- a-GaZnO (Ga:Zn = 1:5), O atom (bonded to 1 Ga and 2 Zn; 2.93 Å from the defect) at an O vacancy (charge +2; the missing O was bonded to 1 Ga and 3 Zn; nearest metals Zn at 2.1 Å, Zn at 2.2 Å, Zn at 2.3 Å, Ga at 2.4 Å and Zn at 3.5 Å): r2SCAN (remark: not checked against measurements; a learned potential made the glass; includes a lasting rearrangement of the glass; without the cell's charged background, about 0.2 eV higher per unit of positive charge; with the core hole its sign may differ) O 1s XPS binding energy shift (initial-state approximation) referenced to the mean of all O sites in the defect-free film -0.21 eV, O 1s binding energy shift without final-state effects, relative to the same atom in the absence of the defect 0.65 eV
- N2 on 1L h-BN, free-standing, coverage 0.74 per nm², intact: ωB97M-V//r2SCAN+rVV10 (remark: not checked against measurements) Ead (negative values indicate attraction to the surface) -0.12 eV
- aqueous conversion of [InI(H2O)5]²⁺ (octahedral, singlet) to [InI(H2O)6]²⁺ (pentagonal bipyramidal, singlet), balanced by liquid water: ωB97M-V/SMD//B3LYP-D4 with no outer waters (remark: not checked against measurements) standard Gibbs energy change at 25 °C 16.8 kJ/mol
- ethylenediamine-assisted hydrolysis of the Si–O bond in Si(OSiH3)2F-OSiH3 (SiO2 cluster model) in aqueous solution, 3 further explicit waters, etchant at 1 mol/L, associative path: ωB97M-V/C-PCM//B3LYP-D4 (remark: this method missed its lab check) ΔG‡(25 °C, largest rise from reactants or any earlier minimum) 45.1 kJ/mol, log10 of the per-bond transition state theory rate in s⁻¹ at 25 °C in 1 M etchant 4.9
- interstitial H in amorphous InGaZnO4 of low density (5.24 g/cm³), 168-atom sample no. 6: DD-PBE0 (remark: a learned potential made the glass; the activation energy is too high, to judge by measurements) migration energy for long-range transport measured from the global-minimum site, charge state +1 1.46 eV
- gaseous Ir(OH)⁻, anion of: hydroxoiridium: ωB97M-V//ωB97X-D3(BJ) (remark: a ground state's spin is unsure) lowest-energy spin multiplicity 4
- the gas-phase dissociative electron attachment e⁻ + SeO2F → SeO2 + F⁻: ωB97M-V//ωB97X-D3(BJ) (remark: not checked against measurements) thermochemical onset at 0 K -1.53 eV
- dissociative electron attachment to gas-phase AsFBr yielding F⁻ and AsBr: ωB97M-V//ωB97X-D3(BJ) (remark: not checked against measurements) thermochemical onset at 0 K 1.00 eV